BaSrIn2Al2Te8 in P422
functional: r²SCAN
Hill shear modulus: 13.46 GPa
aggregate Young's modulus Y (VRH): 33.82 GPa
second-order elastic constant C11: 35.96 GPa
second-order elastic constant C12: 15.68 GPa
second-order elastic constant C13: 12.22 GPa

AlCu2Zr5 in I4/mmm
functional: WC
electronic density of states near the Fermi level (within about 0.2 eV): 0.804 states/eV per atom

Y2MgSiO6 in R-3
functional: r²SCAN
E_f: -3.5 eV per atom

CuRu2Hf in P4/mmm, external pressure of 8 GPa
functional: PET-OMat-S (machine-learned potential)
mean atomic volume: 14 A^3/atom